DFT results

| Crystal | Symmetry | System | Method | Remark | Defect formation energy [eV] |
|---|---|---|---|---|---|
| PtAl2 | Fm-3m | neutral Al vacancy, removed Al referred to the pure element | RPBE on rescaled r2SCAN geometries | not checked against measurements | 2.06 |
| IrO2 | P42/mnm | neutral O vacancy, removed O referred to the pure element | r2SCAN meta-GGA | not checked against measurements | 3.60 |